Simulation summary

| formula | space group | method | result |
|---|---|---|---|
| BaCu2ThS4 | C2/m | DFT-HSE06 | computed direct gap Eg^dir 2.04 eV; computed electronic band gap Eg with SOC included 1.78 eV |
| La2NiO3F2 | Cccm | r2SCAN+U | computed direct gap Eg^dir 3.33 eV; computed electronic band gap Eg with SOC included 3.24 eV |
| Rb2Zn3Sn2S8 | C2 | DFT-HSE06 | computed direct gap Eg^dir 2.58 eV; computed electronic band gap Eg with SOC included 2.55 eV |
| Hg2SbF6 | P-1 | DFT-HSE06 | computed direct gap Eg^dir 1.06 eV |
| Mg3ZnO4 | I4/mmm | DFT-HSE06 | computed direct gap Eg^dir 5.39 eV |
| AgBeGaO3 | R3m | DFT-HSE06 | computed direct gap Eg^dir 3.96 eV; computed electronic band gap Eg with SOC included 2.79 eV |
| Th2CdZnAs2N2 | Pccm | DFT-HSE06 | computed direct gap Eg^dir 1.36 eV; computed electronic band gap Eg with SOC included 1.24 eV |
| Li7Zr4N7 | P3m1 | DFT-HSE06 | computed direct gap Eg^dir 1.46 eV; computed electronic band gap Eg with SOC included 1.18 eV |
| MgZnSe2 | P-4m2 | DFT-HSE06 | computed direct gap Eg^dir 2.90 eV; computed electronic band gap Eg with SOC included 2.77 eV |
| HgBeTe2 | I-42d | DFT-HSE06 | computed direct gap Eg^dir 1.83 eV; computed electronic band gap Eg with SOC included 1.54 eV |
| NaSr4SnSe4 | I-4 | r2SCANh | computed direct gap Eg^dir 1.91 eV; computed electronic band gap Eg with SOC included 1.89 eV; mass density 4.35 g/cc; ΔE vs. competing phases 49 meV atom⁻¹ |
| Mg9Ni6Ga4O21 | P-1 | DFT-HSE06 | computed direct gap Eg^dir 4.73 eV; mass density 5.16 g/cc; ΔE vs. competing phases 50 meV atom⁻¹ |